First-principles data

When In4GeS3 (100) (I4/mmm, no. 139) (In4GeS3-terminated, with In4GeS3 beneath) is calculated with r2SCAN meta-GGA, the out-of-plane displacement of outer germanium atoms (positive away from the slab centre) is 0.16 Å and the out-of-plane displacement of outer sulfur atoms (positive away from the slab centre) is 0.05 Å.

We ran HSE06 hybrid DFT on the (011) surface of CuV2O6 (P-1) (ending in O over V, from the bulk band edges) and found that its conduction band minimum below the vacuum level is 6.41 eV.

We ran HSE06 hybrid DFT on Ca on the Y site in beta-yttrium fluoride (remark: further charges may be stable) and found that its emission FWHM at 300 K for electron capture in charge state 0 is 1.09 eV.

We ran r2SCAN meta-GGA on V3Cr3Ga2 (10-11) (R32, no. 155) (V-terminated, with VCrGa beneath) and found that its WF is 3.55 eV.

When the (1-20) surface of Li6Nb2O7 (P-1) (ending in Li over Li4Nb2O7) is calculated with r2SCAN meta-GGA, the out-of-plane displacement of outer lithium atoms (positive away from the slab centre) is 0.08 Å.

When S(i) diffusion in cadmium telluride (q=0) is calculated with r2SCAN meta-GGA (remark: The final single points moved r2SCAN's barrier by +0.14 eV, so it depends on the k-points, or on which electronic state a run finds), the migration barrier in all three dimensions is 0.37 eV.

We ran r²SCAN with HSE06 band edges on Mg on the Ga site in Ga4SiO8 (C2/m, no. 12) (on the 4i (0.24, 0, 0.64) site) (remark: further charges may be stable) and found that its transition level ε(−/0) measured from the VBM is 1.31 eV and its transition level ε(−/0) measured down from the CBM is 3.29 eV.

We ran r2SCAN meta-GGA on the (100) surface of Sr7Ru4O19 (C2/m) (ending in 2 O over SrO) and found that its out-of-plane displacement of outer oxygen atoms (positive away from the slab centre) is 0.00 Å.

We ran DD-RSH-CAM on Li on Sr's site in Sr2Bi2O7 (Imma) (site 4a at 0 0 0) and found that its transition level ε(0/+) measured from the VBM is 1.55 eV, its transition level ε(0/+) measured down from the CBM is 1.10 eV, its transition level ε(−/0) measured from the VBM is 2.00 eV and its transition level ε(−/0) measured down from the CBM is 0.65 eV.

When Mg on the Ga site in gallium vanadate (Cmcm, no. 63) is calculated with r²SCAN with HSE06 band edges (remark: further charges may be stable), the emission FWHM at 300 K for electron capture in charge state 0 is 0.69 eV.

We ran r²SCAN+rVV10 on Bi2SeS2 (010) (Immm, no. 71) (Bi2SeS2-terminated, with Bi2SeS2 beneath) and found that its surface energy is 0.33 J/m2.

We ran r2SCAN meta-GGA on ZrCuSi (001) (Pnma, no. 62) (Cu-terminated, with Si beneath) and found that its out-of-plane displacement of outer copper atoms (positive away from the slab centre) is -0.09 Å.

We ran DD-RSH-CAM on Li on the Ca site in Ca3Al2As4 (C2/c, no. 15) (crystallographic site 8f, atomic coordinates (0.12, 0.37, 0.98)) and found that its transition level ε(−/0) measured from the VBM is 0.01 eV and its transition level ε(−/0) measured down from the CBM is 1.85 eV.

We ran r²SCAN with HSE06 band edges on Li on the Si site in 3C-silicon carbide (remark: further charges may be stable) and found that its number of unpaired electrons (q = 0) is 3, its number of unpaired electrons (q = -1) is 2 and its number of unpaired electrons (q = -2) is 1.

We ran HSE06 hybrid DFT on In on the Ga site complexed with a vacancy on the Ga sublattice in monoclinic gallium(III) oxide (remark: In_Ga–v_Ga(+1) can rearrange into a lower defect; In_Ga–v_Ga can rearrange into a lower defect; the host may rearrange around In_Ga–v_Ga(+1)) and found that its transition level ε(0/+) measured from the VBM is 0.76 eV and its transition level ε(0/+) measured down from the CBM is 3.42 eV.

When a neutral vacancy on the C sublattice in Mo6Co6C (Fd-3m, no. 227) (C-rich growth conditions) is calculated with r2SCAN meta-GGA, the defect formation energy (no ionic relaxation) is 2.43 eV and the net magnetic moment change Δμ is 0.9 μ_B.

We ran r2SCAN meta-GGA on Sr2Zn2Sb2O (0001) (P63/mmc, no. 194) (Zn-terminated, with Sb beneath, from the bulk band edges) and found that its conduction band minimum below the vacuum level is 3.78 eV.

We ran r2SCAN meta-GGA on Nb4FeP (100) (P4/mcc, no. 124) (terminated by a half layer of P, with Nb beneath) and found that its surface energy is 2.15 J/m2.

When a vacancy on the Zn sublattice in MgZnS2 (P-4m2, no. 115) (at the chemical potential limit most favorable to the defect) is calculated with r²SCAN with HSE06 band edges (remark: further charges may be stable), the formation energy (EF = Eg/2) is 1.85 eV.

When Ba2LuO4 (I4/mmm, no. 139) is calculated with r2SCAN meta-GGA, the theoretical electronic band gap is 0.00 eV.

When Sc on the Hf site complexed with Si on the Hf site in polar orthorhombic hafnia (Pca21, no. 29) is calculated with HSE06 hybrid DFT (remark: the host may rearrange around Sc_Hf–Si_Hf(+1)), the transition level ε(0/+) measured from the VBM is 0.59 eV and the transition level ε(0/+) measured down from the CBM is 5.49 eV.

When As on the S site in platinum(II) sulfide (P42/m, no. 84) (at the chemical potential limit most favorable to the defect) is calculated with r²SCAN with HSE06 band edges (remark: further charges may be stable), the formation energy (charge -1, Fermi level at VBM) is 1.64 eV.

When the (001) surface of RbUO3Cl (P21/m) (ending in Cl over RbO) is calculated with r2SCAN meta-GGA, the out-of-plane displacement of outer chlorine atoms (positive away from the slab centre) is -0.12 Å.

We ran HSE06 hybrid DFT on Cl on the Te site complexed with a vacancy on the Te sublattice in zinc telluride and found that its metastable transition level ε(2+/3+) measured from the VBM is 1.06 eV and its metastable transition level ε(2+/3+) measured down from the CBM is 1.18 eV.